| Formula | Space group | Case | Method | Remark | Result |
|---|---|---|---|---|---|
| α-Na2MgPb | - | (10-10) surface plane, terminated by half a plane of Mg, with Na2Pb beneath | r2SCAN meta-GGA | - | isotropic surface stress f (tensile positive) 0.4 N/m |
| monoclinic dysprosium oxide | - | Nd atom occupying a Dy lattice site, site 4i at 0.14 0 0.49 | r2SCAN with HSE06 band edges | further charges may be stable | number of unpaired non-4f electrons (q = +1) 1; number of unpaired non-4f electrons (q = 0) 0.00 |
| CsNaTiO3 | Cmcm, No. 63 | H interstitial | r2SCAN with HSE06 band edges | - | (+1/0) level relative to the valence band maximum 3.90 eV; (+1/0) level's depth below the conduction band minimum 1.26 eV |
| Ba2Ge2Te5 | Pna21 | I on Te's site, site 4a at 0.08 0.7 0.55 | r2SCAN+rVV10 with HSE06 band edges | - | number of unpaired spins in charge state +1 0.00; number of unpaired spins in charge state 0 1; number of unpaired spins in charge state -1 0.00 |